Computed values

| formula | space group | system | functional | remark | result |
|---|---|---|---|---|---|
| gaseous RuH(PF3)4⁺ | - | singlet, cation of: hydridotetrakis(trifluorophosphine)ruthenium | ωB97X-D3(BJ) | - | largest P-Ru-P angle 175 degrees |
| clean Ru(0001) | - | reaction Ru(chd)(CO)3 → Ru(chd)(CO)2* + CO* (Ru(chd)(CO)3 = tricarbonyl(1,3-cyclohexadiene)ruthenium) at a full inhibitor layer of butanal (bound by butanal → C4H7O* + ½ H2; 3.8 per nm²), 1.57 nm² supercell | optB88-vdW//r2SCAN+rVV10 | not checked against measurements; an unconfirmed saddle | transition-state energy (relative to the separated reactants) 0.41 eV; activation barrier (from the adsorbed state) 1.28 eV; shift of the transition-state energy by the inhibitor (inhibited less uninhibited surface, each at its best site) 3.63 eV |
| wurtzite AlN with Mg on 16.7% of the cation sites and Ta on 8.33% of the cation sites | - | (0001) film at +3% biaxial strain, one quasi-random Al36Mg8Ta4N48 cell, single domain | LDA | not checked against measurements | piezoelectric constant e33 3.06 C/m²; piezoelectric constant e31 -0.52 C/m²; piezoelectric constant e15 -0.13 C/m²; piezoelectric constant e31,f of a clamped film -2.62 C/m² |
| Nb2B3 | No. 63 | - | RPBE + Boltzmann transport | the same calculation in r2SCAN missed its lab check | phonon-limited resistivity at 673 K (along a) 33.9 μΩ cm; phonon-limited resistivity at 673 K (along b) 46.3 μΩ cm; phonon-limited resistivity at 673 K (along c) 25.1 μΩ cm; phonon-limited resistivity at 673 K (averaged over directions) 33.0 μΩ cm |
| hydroxylated alpha-Al2O3 (0001) surface with 15.3 bridging OH groups per square nanometre | - | reaction O-H* + O-MoCl4* → (O)2MoCl3* + HCl (later ligand exchange; following O-H* + MoCl5 → O-MoCl4* + HCl; the grafted Mo is bonded to one O of the surface), 1.37 nm² surface cell | transition-state theory on r2SCAN+rVV10 | this method missed its lab check on barriers | log10 of the rate constant of crossing the barrier in s⁻¹ (100 °C) 0.7; log10 of the rate constant of crossing the barrier in s⁻¹ (200 °C) 3.1; log10 of the rate constant of crossing the barrier in s⁻¹ (300 °C) 4.6; log10 of the rate constant of crossing the barrier in s⁻¹ (400 °C) 5.7 |
| (In, Ta) co-doped monoclinic HfO2 (P21/c) with 3.12% In and 3.12% Ta on the cation sites | - | relaxed lattice parameters and positions (zero stress), one Hf30InTaO64 SQS, no configurational averaging | r2SCAN+rVV10 | not checked against measurements | shortest edge of the pseudocubic cell 5.089 Å; middle edge of the pseudocubic cell 5.182 Å; longest edge of the pseudocubic cell 5.259 Å |
| MoOCl3 + Si2H6 → MoO(SiH3)Cl2 + SiH3Cl (silylation, gas phase) | - | - | CCSD(T)//ωB97X-D3(BJ) | not checked against measurements; its basis overbinds saddles with such heavy atoms, so the barrier is probably too low | activation enthalpy at 298 K (from separated reactants, doublet path) 87.5 kJ/mol |
| TiN(111), with a full layer of O in the places of the next N, and H on one O in three, carrying the product of O-H* + MoCl5 → O-MoCl4* + HCl | - | reaction MoCl4* + H2 → MoHCl3* + HCl, 0.93 nm² cell | r2SCAN+rVV10 | not checked against measurements; a higher saddle may lie on the way; an unconfirmed saddle; the precursor's own reaction is doubtful | transition-state energy (relative to the separated reactants) 0.86 eV |
| O dangling bond (backed by one Al) near the interface of amorphous Al2O3 on monolayer WSe2 | - | at a depth of 1.2 Å in amorphous Al2O3 from interface 2 | HISS | one site in one model; shallow levels aren't counted; the defect moves or rebonds away from this site | stable charge across the gap of monolayer WSe2 -1 e |
| single Sb_Al defect 5.4 Å beneath the Al-terminated Al3Ti(110) surface | - | - | BEEF-vdW on rescaled rev-vdW-DF2 geometries | the same calculation in rev-vdW-DF2 missed its lab check on pure metals | substitution energy (Sb taken from gaseous SbH3 minus 3/2 H2, Al returned to solid Al) -0.91 eV |
| InF3 (01-12) | - | reaction In* + 3 F* + H(Me2amd)(g) → In vacancy + InF2(Me2amd)(g) + HF(g) (Me2amd = N,N'-dimethylacetamidinate) at a top In atom (originally bonded to 6 F), 1.17 nm² surface cell | ωB97M-V//r2SCAN+rVV10 | r2SCAN+rVV10 missed its lab check on which materials etch | overall reaction energy per atom removed 4.12 eV |
| antipolar o-phase of Hf0.5Zr0.5O2 with space group P 2_1/b 2_1/c 2_1/a (Pbca) | - | epitaxially strained to the (001) plane of the polar phase at -2% biaxial strain, in its own lowest-energy orientation, single Hf16Zr16O64 SQS | r2SCAN+rVV10 | - | volume per cation site 33.32 Å³; mean in-plane stress (positive if tensile) 0.6 GPa |
| amorphous In-Ga-Zn oxide (In:Ga:Zn = 4:2:3) | - | In atom (neighbours O at 2.08, 2.11, 2.14, 2.14 and 2.24 Å; nearest metal In at 3.19 Å), defect-free, quenched sample 3 | LAK ΔSCF on r2SCAN geometries | not checked against measurements; a learned potential made the glass | core-level In 3d binding-energy shift (relative to its element's mean in the defect-free film) 0.00 eV |
| unmodified HfO2(-111) in the monoclinic phase | - | ordered monolayer of the thiol C12H23F3S (R-SH → RS* + H*, R = 12,12,12-trifluorododecyl, H* on a surface anion) | optB88-vdW on rev-vdW-DF2 geometries | not checked against measurements; a small difference, which magnifies errors; at one density or more, protons moved, so the layer isn't quite the equation's product | reaction energy per added molecule (on going from 2.29 to 4.58 per nm², negative if favourable) -1.8 eV |
| Mo(N(CH3)2)4 adsorbed on Si-terminated hexagonal MoSi2(10-11) | - | - | optB88-vdW//rev-vdW-DF2 | the same calculation in rev-vdW-DF2 missed its lab check | adsorption energy (negative if bound) -2.49 eV; formation energy (against Mo(s), CH4(g), NH3(g) and H2(g)) 6.34 eV |
| low-density amorphous structure of InGaZnO4 at 5.53 grams per cubic centimetre | - | In atom (bonded to 5 O at 2.07 to 2.20 Å), no defects, quench #5 | HSE06 on r2SCAN geometries | such values missed their lab check, which had only other elements; a learned potential made the glass | quadrupole coupling C_Q of ¹¹⁵In 173 MHz |
| gas-phase dissociative electron attachment e⁻ + TiEtCl → TiCl + C2H5⁻ | - | - | ωB97M-V//ωB97X-D3(BJ) | not checked against measurements | thermochemical threshold energy at 0 K 2.79 eV |
| amorphous indium gallium zinc oxide with an atomic ratio of In:Ga:Zn = 3:1:2 | - | O atom (neighbours Ga at 1.86 Å (which has 4 O), Zn at 2.00 Å (4 O), In at 2.23 Å (5 O); H at 2.20 Å; 2.2 Å from the defect) at interstitial H (charge 0; as H on metal; nearest metals Zn at 1.7 Å, Zn at 1.9 Å, In at 2.7 Å, Ga at 3.1 Å and In at 3.3 Å) | LAK on r2SCAN geometries | a learned potential made the glass; the structure isn't a minimum in HSE06; this form is never the stable one in HSE06 | net s spin on the atom (in its PAW sphere) 0.009 electrons; net p spin on the atom (in its PAW sphere) 0.183 electrons |
| gaseous 4-methylamino-3-penten-2-one (Hacnac) | - | N atom (bonded to H and 2 C; donating an H bond to O), free gas-phase molecule | RPBE ΔSCF on r2SCAN+rVV10 geometries | - | core-level N 1s binding energy (from the vacuum level, calibrated to one measured line) 404.94 eV; core-level N 1s binding-energy shift (relative to N bonded to 3 H in gaseous NH3) -0.58 eV |
| ZrOsGe | No. 189 | geometry optimized at the r²SCAN level | HSE | - | ballistic conductance per area (across the (0001) plane) 0.731 ×10¹⁵ S/m²; ballistic conductance per area (across the (10-10) plane) 0.229 ×10¹⁵ S/m²; ballistic conductance per area (across the (11-20) plane) 0.229 ×10¹⁵ S/m²; ballistic conductance per area (across the (10-11) plane) 0.642 ×10¹⁵ S/m² |
| diamond-cubic germanium | No. 227 | Mn on a lattice site, lowest-energy configuration for each charge state | HSE | it may have changed its form | transition level above the valence band top at -1% strain under uniaxial stress along [110] in the most favourable orientation (0/-1) 0.057 eV |
| HfZrO4 | P-1 | Ge on Hf's site, an ordered alloy | HSE | - | distance from the Ge atom to its nearest neighbour, O (charge +2) 1.80 Å; displacement of the Ge atom from the lattice site (charge +2) 0.26 Å; distance from the Ge atom to its nearest neighbour, O (charge 0) 1.85 Å; displacement of the Ge atom from the lattice site (charge 0) 0.22 Å; distance from the Ge atom to its nearest neighbour, O (charge -2) 1.94 Å; displacement of the Ge atom from the lattice site (charge -2) 0.28 Å |
| single N-for-Si substitution in the terminating Si plane of ZrSi2(021) | - | axes c < a < b, N relaxes off the site | rev-vdW-DF2 | this method missed its lab check on pure metals | substitution energy (N taken from gaseous NH3 minus 3/2 H2, Si returned to solid Si) 0.31 eV; segregation energy (from the like site 5.6 Å deep, negative if this site is favored) -1.94 eV |
| neutral Ge–Si bond hydrolysis in GeF3–SiH3 (SiGe cluster model) in water | - | microsolvated by 3 additional waters, in pure water, associative channel, not the lowest located | LC-ωPBE-D3(BJ)/SMD//B3LYP-D4 | this method missed its lab check; ωB97M-V's barriers for Ge and SiGe are far above those from measured etch rates | Gibbs energy barrier at 25 °C (largest rise from the reactants or any minimum reached first) 193.3 kJ/mol |
| wurtzite AlN | P63mc | B on Al's site, net spin 1 μB at charge +1 and 0 μB at charge 0 | HSE | such energies were too low in their lab check | vertical emission energy if radiative (electron capture at charge +1) 3.57 eV; vertical photoionization energy (hole release from charge +1) 2.02 eV |
| 4H-carborundum | No. 186 | Si-site P complexed with a vacancy on the Si sublattice, 4H polytype, charge -1, spin 1, on the hexagonal site of Si and the quasi-cubic site of Si, about Cs symmetry, nucleus: C with 3 Si at 1.82 to 1.83 Å, with the most spin, mean of 2 alike | r2SCAN on HSE06 geometries | in a test radical the isotropic part was over 25% off the all-electron value | isotropic ¹³C hyperfine coupling a 79.1 MHz; axial ¹³C hyperfine coupling b (A∥ = a + 2b) 25.7 MHz |
| Cl at the grain boundary of a Σ7 (321)[-111] symmetric tilt bicrystal of fcc Rh | - | areal solute density 1.23 atoms/nm² | GGA-PBEsol | the same calculation in r2SCAN missed its lab check | segregation energy from its most stable site in bulk Rh (negative if bound) (most stable site) -1.63 eV |
| model native oxide of W: a-WO3, 4.1 OH nm⁻² | - | dimethylbis(methylcyclopentadienyl)hafnium adsorbed, 1.46 nm² supercell | r2SCAN+rVV10 | one patch of a glass that a learned potential made | shortest distance from the molecule's C to the surface's H 2.30 Å; net Bader charge of the adsorbed molecule 0.08 e |
| α-quartz silicon(IV) oxide | No. 154 | Si-site Hg, N↑ − N↓ equivalent to 1 μB at q = +1 and 0 μB at q = 0 | DD-r2SCAN | it has rearranged away from the named sites; the same atoms are lower as another defect | transition level above valence band (+1/0) 2.39 eV; transition level below conduction band (+1/0) 8.19 eV |
| gas-phase oxidative addition CoCp(CO) + CH3OH → CoH(CH3O)Cp(CO) | - | - | ωB97M-V//ωB97X-D3(BJ) | this method missed its lab check on activation energies | activation enthalpy at 298 K (from separated reactants, triplet path) 133.8 kJ/mol |
| gaseous CoCl(CO)3 | - | name: tricarbonylchlorocobalt | ωB97M-V//ωB97X-D3(BJ) | a ground state's spin is unsure; spin-contaminated | change in the anion's energy on relaxing from the neutral's geometry -0.56 eV |
| LaNiPO | No. 129 | geometry optimized at the r²SCAN level | r2SCAN + SOC + Boltzmann transport with a constant mean free path | the same calculation in r2SCAN missed its lab check; a component's sign depends on the scattering that is assumed; so anisotropic that a polycrystal's value can lie far from the mean; numerically unsure, as it hardly conducts in one direction | ordinary weak-field Hall coefficient at 295 K (negative if electron-like) (field along a) -0.121 ×10⁻¹⁰ m³/C; ordinary weak-field Hall coefficient at 295 K (negative if electron-like) (field along c) -0.949 ×10⁻¹⁰ m³/C; ordinary weak-field Hall coefficient at 295 K (negative if electron-like) (averaged over directions) -0.397 ×10⁻¹⁰ m³/C |